Computed values

Rb2KTlI4 (P2/m) / LDA / computed minimum direct energy gap: 3.187 eV
ordered MgVI₁.₅Br₂.₅ (No. 8) / PET-OMat-S+D3(BJ) (machine-learned potential) (remark: not the ground state) / Hill-averaged shear modulus GH: 12.57 GPa / Hill Young's modulus EH: 31.53 GPa / highest Γ-point phonon frequency of the simulation cell: 266.3 1/cm / energy of mixing ΔE_mix (reference states: MgVI₄ and MgVBr₄, both in space group P2/m): 5.657 meV atom⁻¹ / Poisson's ratio (Voigt–Reuss–Hill average): 0.254
LuCuO₂ (No. 194), -1.5% (101̄0) biaxial strain / GGA-PBEsol / atomic volume: 14.1 Å^3/atom
Te4As3PCl4 (P3m1) / PET-MAD-S 1.6+D3(BJ) (machine-learned potential) / highest Γ-point phonon frequency of the simulation cell: 289.0 1/cm / energy of mixing ΔE_mix (reference states: TeAsCl and TePCl, both in space group P3m1): -6.159 meV atom⁻¹
MgLaScCd (No. 216) / LDA / E_form: -0.16 eV atom⁻¹
Sc₂ZnGeO₆ (No. 146), [112̄0], [11̄00] shear strain component = +5.4% / r²SCAN / energy relative to the unstrained structure: 7.535 meV atom⁻¹ / shear stress τ: 4.130 GPa
Fe₄Pt₅ (No. 139) / EAM (force field) (remark: doubtful: the cell is unstable against strain in DFT) / bulk modulus B0: 220 GPa
Pb₄HgSSe₄ (No. 160) / GGA-PBEsol / hole effective mass (harmonic mean over directions): 0.560 m_e
ordered Mg₀.₅Zn₀.₅Te (No. 122), -0.5% (110) biaxial strain / PET-OMAD-S (machine-learned potential) / atomic volume: 30.4 Å^3/atom
VFeSb (No. 194) / PET-OMat-S (machine-learned potential) / E_form: 0.09 eV atom⁻¹
InAl₅N₆ (No. 157) / r²SCAN+D3(BJ) / average high-frequency dielectric constant: 4.597 / n∞ (orientational average): 2.144 / birefringence Δn (ne − no): 0.046
Bi3SbTe4Br4 (Cm) / MACE-MPA-0+D3(BJ) (machine-learned potential) / atomic volume: 35.0 Å^3/atom
CdAlInS4 (I-4) / LDA+SOC (remark: doubtful: it includes the strain energy of another functional's geometry) / energy of mixing ΔE_mix (reference states: CdIn₂S₄ and CdAl₂S₄, both in space group I4/m): 2.613 meV atom⁻¹
Bi4As2TeSe3 (Cm) / r²SCAN (remark: doubtful: the gap is so narrow that the bands may be inverted) / effective mass of electrons: 0.22 m_e
V₃Mo₃Au₂ (No. 155) / PET-OMat-S (machine-learned potential) / E_form: 0.02 eV atom⁻¹
Fr2AuScBr2Cl4 (I4/mmm) / HSE06 / computed minimum direct energy gap: 3.920 eV
Ca2NiPtGa (Imm2), at 6 GPa / MACE-MPA-0 (machine-learned potential) (remark: without LO-TO splitting) / highest Γ-point phonon frequency: 223 1/cm
MoW3Se12 (R-3) / GFN1-xTB (tight binding) / atomic volume: 20.7 Å^3/atom
half-Heusler ScAuSn (No. 216), under 4 GPa / HSEsol / computed band gap Eg: 0.32 eV
ordered Si₀.₅Sn₀.₅ (No. 8) / HSE06 (remark: doubtful) / computed minimum direct energy gap: 0.503 eV
BaSrZnAg (F-43m) / HSE06 / E_form: -0.17 eV atom⁻¹
YCu₂P₂ (No. 164) / HSE06 / density of states within about 0.2 eV of the Fermi energy: 0.394 states/eV per atom
PdPbS₄ (No. 12) / LDA (remark: without LO-TO splitting) / highest Γ-point phonon frequency: 320 1/cm
In₂AlP₂As (No. 164), cell parameters taken from In₂AlP₂Sb / LDA / density of states within about 0.2 eV of the Fermi energy: 0.507 states/eV per atom